First-principles data

Iron replacing indium in c-In2O3 (charge 0, spin 5/2, on the In site with 6 O at a mean 2.19 Å, about C2 symmetry, nucleus: O with 3 In at 2.12 to 2.19 Å and 1 Fe at 2.16 Å, 2.16 Å from the atom with the most spin, mean of 2 alike) was studied in PBEsol on HSE06 geometries, where its isotropic hyperfine interaction with the oxygen-17 nucleus equals -6.66 MHz, its anisotropic part b of the ¹⁷O hyperfine interaction (A∥ = a_iso + 2b) equals -3.19 MHz, its ¹⁷O quadrupolar coupling constant C_Q equals 1.23 MHz and its net spin within the atom's Voronoi cell equals 0.100 electrons. Nitrogen replacing oxygen adjacent to a hydrogen interstitial in β-Ga2O3 (space group C2/m) (charge +1, spin 1/2, on the O site with 3 Ga at a mean 1.87 Å, about C1 symmetry, nucleus: O with 3 Ga at 1.84 to 1.96 Å, 2.68 Å from the atom with the most spin) was studied in PBEsol on HSE06 geometries (remark: this charge is never the stable one), where its isotropic hyperfine interaction with the oxygen-17 nucleus equals -18.3 MHz, its anisotropic part b of the ¹⁷O hyperfine interaction (A∥ = a_iso + 2b) equals -13.6 MHz, its ¹⁷O quadrupolar coupling constant C_Q equals 5.04 MHz and its net spin within the atom's Voronoi cell equals 0.083 electrons. Within DD-PBE0 on HSE06 geometries, a gold interstitial in α-quartz SiO2 (charge 0, spin 1/2, about C1 symmetry, nucleus: O with 2 Si at 1.61 to 1.62 Å, 3.1 Å from the atom with the most spin) (remark: this charge is never the stable one) is found to have an isotropic hyperfine interaction with the oxygen-17 nucleus of -10.7 MHz, an anisotropic part b of the ¹⁷O hyperfine interaction (A∥ = a_iso + 2b) of -1.91 MHz, a ¹⁷O quadrupolar coupling constant C_Q of -5.60 MHz and a net spin within the atom's Voronoi cell of 0.019 electrons. Within PBEsol on HSE06 geometries, a magnesium divacancy in rock-salt MgO (charge -2, spin 1, about D2h symmetry, nucleus: O with 6 Mg at 2.09 to 2.16 Å, 2.68 Å from the atom with the most spin, mean of 2 alike) is found to have an isotropic hyperfine interaction with the oxygen-17 nucleus of -5.95 MHz, an anisotropic part b of the ¹⁷O hyperfine interaction (A∥ = a_iso + 2b) of -10.1 MHz, a ¹⁷O quadrupolar coupling constant C_Q of -2.12 MHz and a net spin within the atom's Voronoi cell of 0.128 electrons. Within HSE, arsenic replacing zirconium in monoclinic ZrO2 (space group P21/c) (charge -2, spin 1/2, about C1 symmetry, nucleus: O with 3 Zr at 2.05 to 2.16 Å, 2.42 Å from the atom with the most spin) (remark: this charge is never the stable one) is found to have an isotropic hyperfine interaction with the oxygen-17 nucleus of -24.6 MHz, an anisotropic part b of the ¹⁷O hyperfine interaction (A∥ = a_iso + 2b) of -4.67 MHz, a net spin within the atom's Voronoi cell of 0.042 electrons, a spin-up minus spin-down s occupation in the atom's PAW sphere of 0.003 electrons and a N_p↑ − N_p↓ in the atom's PAW sphere of 0.020 electrons. A native oxygen interstitial in cubic Y2O3 (space group Ia-3) (charge -1, spin 1/2, about C1 symmetry, nucleus: O with 4 Y at 2.24 to 2.34 Å and 1 O at 2.29 Å, 2.29 Å from the atom with the most spin) was studied in PBEsol on HSE06 geometries (remark: this charge is never the stable one), where its isotropic hyperfine interaction with the oxygen-17 nucleus equals -38.5 MHz, its anisotropic part b of the ¹⁷O hyperfine interaction (A∥ = a_iso + 2b) equals -44.0 MHz, its ¹⁷O quadrupolar coupling constant C_Q equals -4.07 MHz and its net spin within the atom's Voronoi cell equals 0.286 electrons. A native oxygen interstitial in α-Al2O3 (charge +2, spin 1, about C1 symmetry, nucleus: O with 4 Al at 1.83 to 2.04 Å, 4.7 Å from the atom with the most spin) was studied in DD-PBE0 on HSE06 geometries (remark: a lower, rearranged state exists; the ground state is unsure), where its isotropic hyperfine interaction with the oxygen-17 nucleus equals -3.21 MHz, its anisotropic part b of the ¹⁷O hyperfine interaction (A∥ = a_iso + 2b) equals -3.79 MHz, its ¹⁷O quadrupolar coupling constant C_Q equals 2.28 MHz and its net spin within the atom's Voronoi cell equals 0.040 electrons. An oxygen interstitial in 4H-SiC (space group P63mc) (4H polytype, charge +1, spin 1/2, about Cs symmetry, nucleus: O with 1 C at 1.39 Å and 2 Si at 1.76 Å, part of the defect, 1.39 Å from the atom with the most spin) was studied in PBEsol on HSE06 geometries, where its isotropic hyperfine interaction with the oxygen-17 nucleus equals 0.12 MHz, its anisotropic part b of the ¹⁷O hyperfine interaction (A∥ = a_iso + 2b) equals -9.47 MHz, its ¹⁷O quadrupolar coupling constant C_Q equals 9.52 MHz and its net spin within the atom's Voronoi cell equals 0.052 electrons. Carbon replacing oxygen in polar orthorhombic HfO2 (space group Pca21) (charge -1, spin 1/2, on the O site with 4 Hf at a mean 2.18 Å, about C1 symmetry, nucleus: O with 3 Hf at 2.09 to 2.12 Å, 4.26 Å from the atom with the most spin) was studied in PBEsol on HSE06 geometries (remark: the electron may be partly the host's own), where its isotropic hyperfine interaction with the oxygen-17 nucleus equals -8.46 MHz, its anisotropic part b of the ¹⁷O hyperfine interaction (A∥ = a_iso + 2b) equals -3.11 MHz, its ¹⁷O quadrupolar coupling constant C_Q equals 1.65 MHz and its net spin within the atom's Voronoi cell equals 0.019 electrons. Al on Si's site next to a vacancy of O in Si2N2O (space group Cmc21) (charge 0, spin 1/2, about C1 symmetry, nucleus: O with 2 Si at 1.62 to 1.63 Å, 3.72 Å from the atom with the most spin, mean of 2 alike) was studied in r²SCAN on HSE06 geometries (remark: this charge is never the stable one; in a test radical the isotropic part was over 25% off the all-electron value), where its isotropic hyperfine interaction with the oxygen-17 nucleus equals -4.66 MHz and its anisotropic part b of the ¹⁷O hyperfine interaction (A∥ = a_iso + 2b) equals -0.53 MHz. Within r²SCAN on HSE06 geometries, nitrogen on a lattice site adjacent to an oxygen interstitial in diamond cubic Si (charge 0, spin 1/2, about C1 symmetry, nucleus: O with 2 Si at 1.62 to 1.64 Å, part of the defect, 3.65 Å from the atom with the most spin) (remark: in a test radical the isotropic part was over 25% off the all-electron value) is found to have an isotropic hyperfine interaction with the oxygen-17 nucleus of -2.39 MHz and an anisotropic part b of the ¹⁷O hyperfine interaction (A∥ = a_iso + 2b) of -0.81 MHz. Al on Zn's site next to N on O's site in InGaZnO4 (space group P2/m) (Ga and Zn ordered in rows, charge +1, spin 1/2, on the O site with 2 Ga and 2 Zn at a mean 2.03 Å, about Cs symmetry, nucleus: O with 2 Ga at 1.92 Å, 1 Zn at 2.03 Å and 1 Al at 2.22 Å, 2.79 Å from the atom with the most spin) was studied in HSE, where its isotropic hyperfine interaction with the oxygen-17 nucleus equals -15.5 MHz, its anisotropic part b of the ¹⁷O hyperfine interaction (A∥ = a_iso + 2b) equals -4.45 MHz, its ¹⁷O quadrupolar coupling constant C_Q equals 3.81 MHz, its η_EFG equals 0.54, its net spin within the atom's Voronoi cell equals 0.024 electrons and its spin-up minus spin-down s occupation in the atom's PAW sphere equals 0.002 electrons.